First-principles data

At the DD-PBE0 on HSE06 geometries level, a W_Hf center in ordered Hf0.5Zr0.5O2 (Pc, monoclinic) (polar orthorhombic phase, Hf and Zr in alternate (001) planes, charge -1, spin 3/2, about C1 symmetry, nucleus: Zr with 7 O at 2.05 to 2.29 Å, 3.42 Å from the atom with the most spin) (remark: not checked against measurements) shows a ⁹¹Zr quadrupole coupling constant CQ of 17.7 MHz.
At the DD-PBE0 on HSE06 geometries level, the O_i-Ti_Zr complex in monoclinic ZrO2 (P2_1/c, monoclinic) (charge -1, spin 1/2, about C1 symmetry, nucleus: Zr with 8 O at 2.07 to 2.35 Å, 2.13 Å from the atom with the most spin) (remark: this charge is never the stable one) shows a ⁹¹Zr quadrupole coupling constant CQ of 25.5 MHz and a ∫(ρ↑ − ρ↓) dV over the atom's Voronoi cell of -0.017 electrons.